Simulation summary

1. TiTaGe2Si2 [No. 22]: hybrid DFT (HSE06) compression modulus 163 GPa
2. NbRuN (niobium ruthenium nitride) [No. 129]: BEEF-vdW compression modulus 270 GPa